Calculated properties

Within HISS, a neutral H interstitial in Hf4C3S (R-3m) (32-atom cell) is found to have a DOS within ~0.4 eV of EF of 0.209 states/eV per atom.